According to HSE06 on r²SCAN geometries, an O atom (bonded to 2 In and 2 Zn at 1.98 to 2.24 Å) in a-InGaZnO₄ (cooling rate 3 K/ps) (undefected host, quenched structure no. 2) (remark: such values missed their lab check; a learned potential made the glass) has a ¹⁷O C_Q of -2.27 MHz.